At the DFT (LDA) level, Ba6S5Te (C2/m) shows a hole effective mass (harmonic mean over directions) of 0.525 mₑ.
At the DFT-r2SCAN level, CsAuCdSe2 (Cmme) (remark: doubtful) shows a hole effective mass (harmonic mean over directions) of 0.814 mₑ.
According to MS-B86bl, BiSbNb2O8 (I-4) has a hole effective mass (harmonic mean over directions) of 1.795 mₑ.
At the DFT-r2SCAN level, LuWN3 (R3c) (remark: doubtful) shows a hole effective mass (harmonic mean over directions) of 0.965 mₑ.
At the rVV10 level, CuNCO (Cmcm) shows a hole effective mass (harmonic mean over directions) of 1.124 mₑ, a G_VRH of 12.75 GPa, a Young's modulus E in the Hill approximation of 32.72 GPa and a Poisson's ratio (Voigt–Reuss–Hill average) of 0.283.
According to HISS, PbNbNO2 (I4cm) has a hole effective mass (harmonic mean over directions) of 0.406 mₑ and a largest normal-mode wavenumber at the simulation cell's Brillouin-zone center of 972.5 cm-1.
According to HISS+SOC, Ba2HgS2Br2 (C2/m) (remark: doubtful) has a hole effective mass (harmonic mean over directions) of 1.568 mₑ.
According to SCAN, KLaTl2I6 (R3) has a hole effective mass (harmonic mean over directions) of 1.293 mₑ.
At the GAM level, Sc2InAl3N6 (P-3m1) shows a hole effective mass (harmonic mean over directions) of 0.645 mₑ, a G_VRH of 114.9 GPa, a Young's modulus E in the Hill approximation of 289.4 GPa, a c11 of 388.9 GPa and a c12 of 129.1 GPa.
According to SCAN, Hg2Pb2TeSe3 (Fmm2) (remark: doubtful: the gap is so narrow that the bands may be inverted) has a hole effective mass (harmonic mean over directions) of 0.798 mₑ.
According to WC, Rb3AuI2 (Immm) has a hole effective mass (harmonic mean over directions) of 3.780 mₑ.
According to rMS-RPBEl, ordered AlAs0.25Sb0.75 (Pmm2) (remark: doubtful) has a hole effective mass (harmonic mean over directions) of 0.218 mₑ.